Calculated properties

r2SCAN on HSE06 geometries run on zinc oxide, Si_{Zn}-Cu_{Zn}, charge +2, spin 1/2, about C1 symmetry, nucleus: O with 4 Zn at 1.96 to 1.98 Å, 4.88 Å from the atom with the most spin (remark: in a test radical the isotropic part was over 25% off the all-electron value) finished: ¹⁷O isotropic hyperfine coupling constant = -2.15 MHz, ¹⁷O anisotropic hfi parameter (A∥ − a)/2 = -1.27 MHz